Calculated properties

We ran r2SCAN+U on CaMnTeO6 in P6322 and found that its magnetic moment per atom is 0.00 μ_B/atom. We ran r2SCAN+rVV10 on RbTe in Pmma and found that its magnetic moment per atom is 0.00 μ_B/atom. When TiAl2Ge in #119 (spin polarization neglected) is calculated with r²SCAN, the density ρ is 4.73 g/cm^3, the cohesion energy is 4.30 eV/atom and the density of states at the Fermi level is 0.24 per eV per atom. We ran r²SCAN on CsAuBrCl2 in #123 and found that its E_form is -1.20 eV/atom.